DFT results

Au3Nb in P4/mmm
functional: r²SCAN
phonon-limited basal-plane resistivity at 300 K: 11.36 uOhm cm
phonon-limited resistivity along the c axis at 300 K: 22.98 uOhm cm
electron-phonon coupling parameter: 0.410
conduction-electron mean free path at 300 K: 8.301 nm

PdCs2H4 in P4_2/mnm, uniaxial [001] strain of +1.2%
functional: PBEsol
remark: without LO-TO splitting
top zone-centre optical mode: 1866 cm^-1

ZrTiTe4 in P2/m, at 1.5 GPa
functional: HSE06+D3(BJ)
cell volume per atom: 25.2 Å3/atom

GaZn2PtBa in I4mm
functional: BLYP
computed energy gap: 0.00 eV